Calculated properties

When N at the O site near the SiO2-on-GaN polar-face interfaces (depth 2.3 Å in a-SiO2 from interface 1 with the Ga face (0001) of GaN, site with 2 Si neighbours) is calculated with HSE06 (remark: one site in one model; this method missed its lab check), the vertical level above valence band of GaN (charge +1 to 0) is 1.93 eV, the relaxation energy after the vertical transition (charge +1 to 0) is 1.62 eV and the mass-weighted displacement ΔQ between the charge states (+1/0) is 5.0 amu^½ Å.
We ran PBEsol on r2SCAN geometries on Rh diffusion via vacancies in Re (P63/mmc) (Re-site substitutional–vacancy pair, vacancy also on the Re site) (remark: not checked against measurements) and found that its migration barrier (in all three dimensions) is 2.17 eV, its top of the highest hop in which the guest moves (above the lowest guest-vacancy pair) is 2.17 eV and its solute-vacancy binding energy (positive if they attract) is 0.06 eV.
We ran LDA on a perovskite BaTiO3 supercell of 8 formula units with 1 Ti replaced by Y and 1 H added interstitially (stress-free P1 cell, most stable ordering found, pseudocubic frame with a ≤ b ≤ c, single-domain state at 0 K, strain held fixed) (remark: the same calculation in r2SCAN+rVV10 missed its lab check; the field probably drives it into or near another form; the cell is polar, so this may be a frozen ferroelectric's response) and found that its permittivity between fields of ±1 MV/cm (along a) is 129, its polarization induced by 1 MV/cm (along a, in the stiffer sense) is 4.92 μC/cm², its energy density stored at 1 MV/cm (along a, in the stiffer sense) is 2.26 J/cm³, its polarization induced by 1 MV/cm (along a, in the softer sense) is 17.68 μC/cm² and its energy density stored at 1 MV/cm (along a, in the softer sense) is 8.32 J/cm³.
We ran HSE06 on r2SCAN geometries on an O atom (bonded to 2 In and 2 Zn; 3.92 Å from the defect) at an O vacancy with one H 3.5 Å away (charge -1; as H on metal; the missing O was bonded to 1 In and 3 Zn; the metals nearest to the vacant site are Zn at 1.5 Å, Zn at 2.0 Å, Zn at 2.1 Å, In at 2.1 Å and In at 3.5 Å) in amorphous In-Zn oxide (In:Zn = 1:3) (remark: such values missed their lab check; a learned potential made the glass; it may ionize in a larger cell; metals trap two of the electrons, and in HSE06 such forms are almost never as stable as charge +1; the sign means little, as η is near 1) and found that its quadrupole coupling C_Q of ¹⁷O is -2.76 MHz.
We ran HSE06 (partly with r2SCAN force constants) + T-matrix on Au substituting for Al in AlN (net charge -2 e) (remark: not checked against measurements; the defect's scattering is probably a little low; a charged defect's resonance can depend on the cell's size; from a small supercell, whose images affect the defect strongly) and found that its lowest resonant phonon-scattering frequency (sharp or broad, from the scattering phase shifts) is 1.2 THz.
When the reaction OH* + H2S → SH* + H2O (surface group's replacement) on hydroxylated wurtzite ZnO(0001), OH_br density = 5.6 nm⁻² (br = bridging) (1.08 nm² simulation cell) is calculated with RPBE//r2SCAN+rVV10 (remark: not checked against measurements; other bonds change too; the polar slab has an unscreened field; the product isn't quite the equation's), the reaction energy (from the separated reactants to the separated products) is -0.87 eV and the desorption energy of the gaseous product is 0.39 eV.
We ran r2SCAN with semicore states on a Ga atom (bonded to 4 O at 1.80 to 1.90 Å) in non-crystalline In–Ga–Zn oxide with [In]:[Ga]:[Zn] = 2:3:1 (pristine structure from quench run 8) (remark: such values missed their lab check; a learned potential made the glass; the sign means little, as η is near 1) and found that its quadrupole coupling C_Q of ⁷¹Ga is 15.3 MHz.
When a lone Ti adatom on stepped Rh(111) at the B step (triangular microfacet) is calculated with transition-state theory on RPBE with PBEsol's prefactor (remark: the same calculation in r2SCAN+rVV10 missed its lab check on barriers), the rate per path of hopping on the terrace (25 °C) is 8e+07 s⁻¹, the rate per path of hopping on the terrace (100 °C) is 6.6e+08 s⁻¹, the rate per path of hopping on the terrace (250 °C) is 7.3e+09 s⁻¹ and the rate per path of hopping on the terrace (400 °C) is 2.8e+10 s⁻¹.
When the reaction O-H* + Ti(NMe2)4 → O-Ti(NMe2)3* + HNMe2 (first ligand exchange) on 4H-SiC(0001), with one OH on each top Si atom (0.98 nm² cell) is calculated with rev-vdW-DF2//r2SCAN+rVV10 (remark: not checked against measurements; includes a rearrangement after desorption; on the hexagonally stacked one of this polytype's two terraces), the desorption energy of the gaseous product is -0.26 eV.
When Pb on Mg's site in MgO (Fm-3m) (net spin 1 μB at charge +1 and 0 μB at charge 0) is calculated with HSE06 + one-dimensional multiphonon theory (remark: other routes probably dominate; such values missed their lab check badly, and real capture can be far faster), the direct multiphonon capture cross-section at 300 K (electron capture at charge +1) is 2.2e-19 cm², the direct multiphonon capture cross-section at 150 K (electron capture at charge +1) is 2.2e-19 cm², the direct multiphonon capture cross-section at 450 K (electron capture at charge +1) is 5.8e-19 cm², the direct multiphonon capture coefficient at 300 K (electron capture at charge +1) is 4.3e-12 cm³/s, the activation energy of the capture cross-section near 300 K (electron capture at charge +1) is 0.04 eV and the direct multiphonon capture cross-section at 300 K (hole capture at charge 0) is 2.7e-24 cm².
When an interstitial O atom in Zn4SeS3 (P-43m) (ordered phase of the alloy) is calculated with HSE06 (remark: a lower state may be missing; a charge may not be stable; the host's gap may be too narrow; this method missed its lab check), the transition level above valence band (+2/+1) is 0.10 eV, the transition level below conduction band (+2/+1) is 2.93 eV, the transition level above valence band (+1/0) is 0.32 eV and the transition level below conduction band (+1/0) is 2.71 eV.
We ran r2SCAN ΔSCF on r2SCAN+rVV10 geometries on a Hf atom (in C8H25HfN4; bonded to 4 N, and to 2 F of the surface) of reacted Hf(NMe2)4 (turned into C8H25HfN4 (with H from the slab, on F)) on GaN(10-10), with one F on each top Ga and one H on each top N (coverage = 1.01/nm2) (remark: its lab check passed, but had no case like this; its calibration, in a metal, may not carry over; other products may be lower; less sure for a transition metal in a compound) and found that its core-level Hf 4f7/2 binding energy (from the vacuum level of the adsorbate-free surface, calibrated to one measured line) is 21.84 eV.